DFT results

When interstitial P in BN [F-43m] (charge +1) is calculated with r2SCAN, the distance from P to N (the 2 nearest N) is 1.68 Å, the stretching force constant between P and N (the 2 nearest N) is 17.8 eV/Å², the distance from P to N (the 3rd nearest N) is 1.76 Å, the stretching force constant between P and N (the 3rd nearest N) is 10.0 eV/Å², the distance from P to N (the 4th nearest N) is 1.88 Å and the stretching force constant between P and N (the 4th nearest N) is 0.6 eV/Å².